First-principles data

According to DFT-r2SCAN, ZnPtSb (No. 216) has a bulk modulus of 122 GPa.